Simulation summary

r2SCAN+D3(BJ) gives a neutral H interstitial in LiYB4H16 in P-42m (44-atom cell, from the pure elements) a ΔEf of 2.32 eV.

vdW-DF predicts that V_Ga× (site 3 of 4) in monoclinic InGa₄AlSb₆ in No. 6 (24-atom cell, from the pure elements) (remark: doubtful: it includes the strain energy of another functional's geometry) has a ΔEf of 1.35 eV.

WC predicts that Mg_Al× in orthorhombic MgY₃Pd₂CuAl₂ in No. 38 (36-atom cell, from the pure elements) (remark: doubtful: it includes the strain energy of another functional's geometry) has a ΔEf of 0.62 eV.

HSE predicts that a neutral Pd vacancy in Y3PtPd2In3 in P31m (27-atom cell, from the pure elements) (remark: doubtful: it includes the strain energy of another functional's geometry) has a ΔEf of 2.54 eV.

HSE predicts that V_Rb× in orthorhombic Rb₂PdCl₃I in No. 38 (28-atom cell, from the pure elements) (remark: doubtful: it includes the strain energy of another functional's geometry) has a ΔEf of 4.45 eV.

MACE-MPA-0 (machine-learned potential) gives V_Cl× in tetragonal actinium oxychloride in No. 129 (24-atom cell, from the pure elements) a ΔEf of 3.69 eV.

DFT-LDA predicts that Zn_Pd× (next to 4 Cu, 6 Pd and 4 Zn) in tetragonal Pd₃CuZn₂ in No. 123 (24-atom cell, from the pure elements) (remark: doubtful: it includes the strain energy of another functional's geometry) has a ΔEf of 0.69 eV.

GGA-PBEsol predicts that Bᵢ× in tetragonal Hf₂AgCu in No. 99 (32-atom cell, from the pure elements) has a ΔEf of 0.64 eV.

HSE gives Kᵢ× in trigonal KAgZrF₆ in No. 149 (27-atom cell, from the pure elements) a ΔEf of -1.66 eV.

vdW-DF-cx predicts that V_Pd× in tetragonal Pt₂PdZn₄ in No. 139 (28-atom cell, from the pure elements) (remark: doubtful: it includes the strain energy of another functional's geometry) has a ΔEf of 1.19 eV.

DFT-LDA gives Yᵢ× in hexagonal YPd₂Si in No. 194 (32-atom cell, from the pure elements) (remark: doubtful: it includes the strain energy of another functional's geometry) a ΔEf of 0.60 eV.

optB88-vdW predicts that Cᵢ× in tetragonal Ca₂HfPt₄Ga₃ in No. 115 (30-atom cell, from the pure elements) (remark: doubtful: it includes the strain energy of another functional's geometry) has a ΔEf of 1.32 eV.

r²SCAN predicts that V_Cr× in tetragonal NaLi₂CrO₄ in No. 121 (32-atom cell, from the pure elements) has a ΔEf of 11.90 eV.

GGA-PBEsol predicts that a neutral Ga vacancy (site 3 of 4) in Ga7As2Sb5 in I-4m2 (28-atom cell, from the pure elements) has a ΔEf of 2.45 eV.

PBEsol+D3(BJ) gives V_Sb× in trigonal K₂Pb₂AsSb in No. 156 (24-atom cell, from the pure elements) (remark: doubtful: it includes the strain energy of another functional's geometry) a ΔEf of 1.70 eV.

PET-OMat-S (machine-learned potential) predicts that a neutral Ni-on-Ga antisite (12-fold site) in UNiGa5 in P4/mmm (28-atom cell, from the pure elements) (remark: not the ground state) has a ΔEf of 0.49 eV.

r2SCAN+SOC predicts that a neutral Y vacancy in YRhBi2 in P4/nmm (32-atom cell, from the pure elements) (remark: doubtful: it includes the strain energy of another functional's geometry) has a ΔEf of 2.82 eV.

HSE gives V_Zn× (14-fold site) in tetragonal BaLa₂Zn₃ in No. 123 (24-atom cell, from the pure elements) (remark: doubtful: it includes the strain energy of another functional's geometry) a ΔEf of 1.30 eV.

r2SCAN+D3(BJ)+SOC predicts that a neutral Ir vacancy in YIrInGa4 in P4/mmm (28-atom cell, from the pure elements) (remark: doubtful: it includes the strain energy of another functional's geometry) has a ΔEf of 2.87 eV.

r²SCAN gives Csᵢ× in trigonal CsHgAlF₆ in No. 149 (27-atom cell, from the pure elements) a ΔEf of -2.13 eV.

HSE gives a neutral La-on-Rh antisite in La5Rh2Ge in Fmmm (32-atom cell, from the pure elements) (remark: doubtful: it includes the strain energy of another functional's geometry) a ΔEf of 3.32 eV.

SevenNet-l3i5 (machine-learned potential) gives Ni_Mn× (next to 4 Mn, 4 Ni and 4 Pt) in monoclinic Mn₃Fe₃Pt₂Ni₄ in No. 10 (36-atom cell, from the pure elements) (remark: doubtful: it relaxed to a cell whose proportions differ from the given one's by over 8%) a ΔEf of 0.20 eV.

r²SCAN predicts that a neutral Ir-on-Sc antisite in ScFeIrRh in F-43m (32-atom cell, from the pure elements) has a ΔEf of 2.77 eV.

PET-OMAD-S (machine-learned potential) gives V_S× (next to 2 Nb and 1 Ta) in orthorhombic Ta₂NbMoS₈ in No. 25 (24-atom cell, from the pure elements) (remark: doubtful: it includes the strain energy of another functional's geometry) a ΔEf of 2.78 eV.